compound	symmetry	case	lab value	theory	remark	computed energy band gap [eV]
CsNaSeF6	P312	+2% equibiaxial strain in (0001)	-	HSE06	-	5.7
PbZn4S3Se2	C2/m	-	-	HSE06	-	0.7
Fr2AgAsCl6	Fm-3m	-	-	HSE06	-	2.2
Zr4Ta4CuAu3	I4mm	-	-	HSE06	-	0.0
Zr3N2	R-3m	at 3 GPa	-	r²SCAN	-	0.0
HfGeO4	Cmmm	at 10 GPa	-	MS2	-	2.1
K2CdBr2Cl2	C2/m	-2.25% biaxial (001) strain at constant perpendicular cell length	-	HSE06	-	4.6
hexagonal WSi2	-	uniaxially strained by +1% along [1-100], zero transverse strain	WSi2 (hexagonal, P6222): band gap = 0.4 eV (film, thermal gap from intrinsic region above 800 K, metastable phase, sheet resistivity vs temperature)	WC	-	0.0
Ca3AlO	Pm-3m	-	-	HSE06	-	0.0
Sc2AlN3	I4/mmm	uniaxially strained by +2.25% along [001], zero transverse strain	-	GW (G₀W₀@r²SCAN)	-	1.5
defect chalcopyrite CdAl2Te4	I-4	-	-	LAK	-	2.4
chalcopyrite CuGaSe2	-	-	band gap = 1.67 eV (chalcopyrite)	DD-RSH-CAM	-	1.8
cubic perovskite SrSiO3	-	under uniaxial strain of -2.4% in the [110] direction	-	HSE06	-	4.8
Li2V2Se5S	P1	-	-	HSE06	-	1.5
HfZr3Zn2N2	Cm	-	-	HSE06	-	0.0
CaMgBiI	R-3m	-	-	HSE06+D3	-	1.9
Mo2RuIr5Al4	I4/mmm	-1.6% uniaxial strain along [100]	-	HSE06	-	0.0
PdAl2F6	Fm-3m	on the lattice of PdTl2F6	-	r²SCAN	doubtful: two programs disagree under PBEsol	0.9
Ba2CdO3	Immm	same cell size and shape as Sr2CdO3	-	HSE06	-	3.6
Pt8Cu	I4/mmm	-	-	HSE06	-	0.0
zincblende AlSb	-	under uniaxial strain of -3% in the [111] direction	unstrained AlSb (F-43m): band gap = 1.6 eV (300 K)	revPBE0	-	2.1
LuDyO4	Cm	-	-	r²SCAN	-	1.4
ZnGaAsO	Pca2_1	-	-	HSE06	-	1.1
GeTe2	P-3m1	-	GeTe2 (phase not stated): optical gap = 0.82 eV (film, annealed at 100 °C, partly crystallised, Tauc plot)	vdW-DF3-opt2	-	0.0